Ga2Hg3CdCu2Se8 (space group #5); DFT (r2SCAN); energy of mixing ΔE_mix (reference states: CuHg2GaSe4 and CuCd2GaSe4, both in space group I-42m): 0.601 meV/atom
CuCdHgGaSe4 (space group C2); vdW-DF-C09 (remark: doubtful: it includes the strain energy of another functional's geometry); energy of mixing ΔE_mix (reference states: CuHg2GaSe4 and CuCd2GaSe4, both in space group I-42m): 0.268 meV/atom